First-principles data

Formula & Space group & Case & Method & Result & lab value \\
\hline
Ni$_2$In$_3$ & #164 & - & r2SCAN & shear modulus G 55 GPa; Young's modulus 142 GPa & - \\
NiWN2 & P63/mmc & - & r2SCAN & shear modulus G 160.7 GPa; Young's modulus 408 GPa & - \\
BaAgAuTe$_2$ & #62 & - & r2SCAN+rVV10 & shear modulus G 16.9 GPa; Young's modulus 45 GPa & - \\
WOs$_2$Rh$_2$ & #194 & - & r2SCAN & shear modulus G 164 GPa; Young's modulus 425 GPa & - \\
Sc$_3$FeAl$_3$Si$_2$ & #189 & - & r2SCAN & shear modulus G 88 GPa; Young's modulus 207 GPa & - \\
HfTaN$_2$ & #194 & - & PBE & shear modulus G 138 GPa; Young's modulus 359 GPa & - \\
Sc$_3$CoPd$_2$Al$_3$ & #189 & - & r2SCAN & shear modulus G 41 GPa; Young's modulus 110 GPa & - \\
zircon-type TaBO$_4$ & - & - & r2SCAN & shear modulus G 171 GPa; Young's modulus 432 GPa & - \\
Ti$_4$C$_3$N & #221 & - & r2SCAN & shear modulus G 210.4 GPa; Young's modulus 503 GPa & - \\
LaEu2UN4 & Fmm2 & - & r2SCAN & shear modulus G 61 GPa; Young's modulus 157 GPa & - \\
WN$_2$ & #194 & - & r2SCAN & shear modulus G 240.6 GPa; Young's modulus 595 GPa & - \\
YRhTe & Pnma & - & r2SCAN & shear modulus G 36 GPa; Young's modulus 97 GPa & - \\
LaAuGe & #187 & spin polarisation off & r2SCAN & shear modulus G 39 GPa; Young's modulus 101 GPa & - \\
VCuB & #62 & spin polarisation off & r2SCAN & shear modulus G 144 GPa; Young's modulus 361 GPa & - \\
VNiOs$_2$ & #63 & - & r2SCAN & shear modulus G 162 GPa; Young's modulus 415 GPa & - \\
YCo2Si2 & I4/mmm & no spin & r2SCAN & shear modulus G 109 GPa & - \\
CaNdAlO4 & P4/nmm & - & r2SCAN+rVV10 & shear modulus G 103 GPa; Young's modulus 258 GPa & - \\
HfN & #194 & - & r2SCAN & shear modulus G 176 GPa; Young's modulus 435 GPa & HfN (Fm-3m): Young's modulus 420 GPa (ceramic, 298 K, 5% porosity); HfN (cubic, Fm-3m): shear modulus 202 GPa \\
Ca$_3$NiMn$_6$O$_{16}$ & #8 & - & r2SCAN & shear modulus G 57 GPa; Young's modulus 145 GPa & - \\
MgHf$_4$S$_5$ & #194 & - & r2SCAN & shear modulus G 94 GPa; Young's modulus 230 GPa & - \\
lonsdaleite Si & - & - & r2SCAN & shear modulus G 67.7 GPa; Young's modulus 165 GPa & Si (Fd-3m): shear modulus 66.6 GPa (isotropic aggregate from single-crystal elastic constants), Young's modulus 160 GPa (298 K) \\
ThCr2Si2-type Co$_{2}$PrSi$_{2}$ & - & - & PBE & shear modulus G 85 GPa; Young's modulus 209 GPa & - \\
ZrZnGe & #129 & spin polarisation off & r2SCAN & shear modulus G 54 GPa; Young's modulus 141 GPa & - \\
Tl$_2$PS$_3$ & #2 & spin polarisation off & r2SCAN+rVV10 & shear modulus G 8 GPa; Young's modulus 22 GPa & - \\